Calculated properties

tetragonal MgAg₂SnSe₄ (I4̄2m, no. 121) by AM05 (remark: doubtful: the gap is so narrow that the bands may be crossed or inverted) => calculated smallest direct gap 0.039 eV
InGaSTe (P-3m1) by HSEsol => calculated band gap 0.5 eV
hexagonal Ti₃Mo₃Ge₂Si (P6̄2m, no. 189), uniaxial [0001] strain of +2%, laterally clamped by mBEEF => calculated band gap 0.0 eV
tetragonal TaAu₂ (I4/mmm, no. 139) by GGA-PBEsol => resistivity times mean free path, ρλ (in the basal plane) 12.34 10⁻¹⁶ Ω m², resistivity times mean free path, ρλ (along c) 12.11 10⁻¹⁶ Ω m²
trigonal Be₂PbS₃ (P3̄m1, no. 164) by GGA-PBEsol => lowest optical phonon at the zone centre (negative if imaginary) -203.8 cm⁻¹
tetragonal ScRu₂P₂ (I4/mmm, no. 139) by MACE-MPA-0 (machine-learned potential) => lowest optical phonon at the zone centre (negative if imaginary) 94.09 cm⁻¹
rhombohedral Sc₃O (R3̄c, no. 167) by GGA-PBEsol => volume 17 Å³ per atom
rhombohedral ordered Cd₀.₂Zn₀.₈S (R3m, no. 160) by Stillinger-Weber (force field) => elastic constant C44 24.91 GPa, Poisson's ratio (Hill average) 0.336, longitudinal speed of sound in a polycrystal 5.265 km/s, transverse speed of sound in a polycrystal 2.617 km/s, elastic Debye temperature 318.3 K
orthorhombic TaPt₂ (Immm, no. 71) by HSEsol (remark: without LO-TO splitting) => top optical phonon 179 cm⁻¹
Hf2WSe2Te4 (P3m1) by GGA-PBEsol => density of states within about 0.2 eV of the Fermi level 0.266 states/eV per atom
tetragonal Hf₂TaVC₄ (I4/mmm, no. 139) by rMS-RPBEl => density of states within about 0.2 eV of the Fermi level 0.394 states/eV per atom
orthorhombic ordered CdS₀.₂Te₀.₈ (Imm2, no. 44) by revPBE0 => calculated band gap 2.0 eV
orthorhombic indium antimonate (InSbO₄) (Cmcm, no. 63), using the InAsO₄ cell parameters by HSE06 hybrid DFT => lowest optical phonon at the zone centre (negative if imaginary) 98.88 cm⁻¹
triclinic CuAgCd₂Ga₂Se₆ (P1, no. 1) by HSE06 hybrid DFT => mean electron mass 0.10 electron masses
tetragonal YMn₂Ga₂ (I4/mmm, no. 139) by r2SCAN meta-GGA (remark: not the ground state) => density of states within about 0.2 eV of the Fermi level 0.596 states/eV per atom, spin polarisation near the Fermi level -6.15 %, largest spin moment on one atom 3.871 μB
tetragonal VCrNi₈ (P4/m, no. 83), (001) in-plane biaxial strain of -2.4% by r2SCAN meta-GGA => strain normal to the (001) plane 3.017 %